First-principles data

- lithium silver telluride LiAgTe$_2$ [Pnma], spin polarisation off: r²SCAN+rVV10 formation energy -0.44 eV atom⁻¹
- Mg$_2$P$_2$Se$_6$ [R$\bar{3}$]: r²SCAN+rVV10 ρ 4.06 g/cm3, ΔE vs. competing phases -94 meV atom⁻¹, atomisation energy per atom 3.42 eV atom⁻¹
- Ta$_2$BP [P6$_3$/mmc]: r2SCAN meta-GGA formation energy -0.93 eV atom⁻¹
- CaGeO3 [R-3]: HSE06 hybrid DFT net magnetic moment μ 0.00 Bohr magnetons per atom
- BaBC$_3$N$_3$ [R$\bar{3}$c], gap: HSE06, wavelength: 589, thickness: 500: r²SCAN with independent particles and HSE06's gap, at 589 nm n at 589 nm (for ħω < direct E$_g$) 2.21, birefringence at 589 nm (if below the direct band gap) 0.514
- YRu2Si2 [I4/mmm]: r2SCAN meta-GGA α²F-weighted log-average phonon energy from r2SCAN 21.3 meV, r2SCAN product λ⟨ω²⟩ of EPC constant and mean square phonon frequency 213 meV²
- SnI$_2$Cl$_6$ [Imm2]: rev-vdW-DF2 ρ 2.82 g/cm3, ΔE vs. competing phases 61 meV atom⁻¹
- lithium tantalum tungsten oxide LiTaWO$_6$ [R3]: r2SCAN meta-GGA maximum electromechanical coupling coefficient k_t² 38.7 %, d$_{33}$,max 56.1 pC/N, largest e$_{33}$ over all crystal orientations 6.51 C m⁻², largest thin-film transverse piezoelectric coefficient e31,f 6.40 C m⁻², piezoelectric voltage coefficient g$_{33}$ along the direction of its maximum 67.4 mV m/N, maximum piezoelectric energy-harvesting FOM (e$_{31}$,f)²/(ε_0ε_r) 69.6 GPa
- Au2InPb3 [P-4m2]: r2SCAN meta-GGA formation energy -0.10 eV atom⁻¹
- potassium tin bismuth arsenide K$_2$Sn$_2$BiAs [Pmn2$_1$]: HSE06 hybrid DFT V/N 35.2 Å³ per atom
- copper cobalt rhodium oxide Cu$_2$CoRhO$_4$ [P$\bar{3}$m1]: r2SCAN meta-GGA calculated direct gap E$_g$^dir 1.23 eV
- Cs4TeO5 [I4]: HSE06 with spin-orbit coupling valley splitting Δ$_v$ of the valence band edge at the HSE06 level 0.000 meV
- Sr$_3$Ru(CN)$_4$ [P1]: r²SCAN, of the electrons alone, at long wavelengths birefringence magnitude 0.335, n 2.274
- TlAsTe$_2$ [R$\bar{3}$m]: r2SCAN meta-GGA (remark: without LO-TO splitting) top zone-centre optical mode 159 cm⁻¹
- NaPbBi2 [P4/mmm]: DFT (PBEsol) PBEsol (∂P/∂T)_V at 300 K 3.46 MPa/K, adiabatic compression heating coefficient at 300 K calculated with PBEsol 16.9 K/GPa
- TaOBr3 [Immm]: HSE06+D3 V/N 26.4 Å³ per atom
- silver zinc indium selenide AgZnInSe$_3$ [Cm]: r²SCAN+rVV10 ρ 5.64 g/cm3, ΔE vs. competing phases 18 meV atom⁻¹, atomisation energy per atom 3.19 eV atom⁻¹
- LaIrAsO [P4/nmm]: r2SCAN meta-GGA V/N 18.2 Å³ per atom
- NiAs-type ZrTe [P6$_3$/mmc]: DFT (PBE) formation energy -0.85 eV atom⁻¹
- 1T-ZrS2 [P-3m1]: r²SCAN+rVV10 V/N 22.8 Å³ per atom
- WOCl4 [I4]: rev-vdW-DF2 net magnetic moment μ 0.00 Bohr magnetons per atom
- MoO3 [Cc]: DD-r²SCANH with spin-orbit coupling calculated VBM–CBM gap 4.00 eV; vs lab value: MoO3 (α, orthorhombic): band gap = 3.0 eV (bulk, approximate value)
- Hg$_3$(BO$_3$)$_2$ [R$\bar{3}$c]: r²SCAN with independent particles and HSE06's gap independent-particle electronic dielectric constant 3.79, Abbe coefficient 29.0, variation of the optical absorption onset with polarisation 0.04 eV, α(589 nm) 0.00 per μm
- KSn$_2$SbTe$_4$ [R$\bar{3}$m]: r²SCAN+rVV10 formation energy -0.45 eV atom⁻¹
- K2UTiO6 [C2/m]: r2SCAN meta-GGA ρ 5.55 g/cm3, atomisation energy per atom 5.89 eV atom⁻¹
- Li2PtO3 [C2/m], temperature: 300, grain: 20: Boltzmann equation in PET-MAD (on a structure that the potential relaxed and DFT didn't) cutoff MFP giving half of the total lattice thermal conductivity at 300 K by the BTE with a machine-learned force field 11.6 nm, average lattice thermal conductivity at 300 K for a grain size of 20 nm (BTE, machine-learning potential) 2.1 W/m·K
- NbMoO$_5$Br [Cm]: HSE06 hybrid DFT calculated direct gap E$_g$^dir 2.67 eV
- K$_3$Lu(BO$_3$)$_2$ [Pnma]: r2SCAN meta-GGA calculated VBM–CBM gap 4.17 eV
- Nb$_2$TeSI$_2$ [Imm2], gap: G0W0, wavelength: 1064, thickness: 500: r²SCAN+rVV10 with independent particles and G0W0's gap independent-particle electronic dielectric constant 11.68
- D019 MoRh3 [P63/mmc]: r2SCAN meta-GGA net magnetic moment μ 0.00 Bohr magnetons per atom
- RbH$_2$IBr$_2$ [Cm], gap: HSE06, wavelength: 589, thickness: 500: PBE with spin-orbit coupling, by independent particles and with the shift to HSE06's gap, where absorption reaches 1 per μm photon energy at which the absorption coefficient reaches 1 μm⁻¹ with spin-orbit coupling 5.35 eV
- CsI$_2$F [P4/mmm]: r²SCAN+rVV10 formation energy -1.48 eV atom⁻¹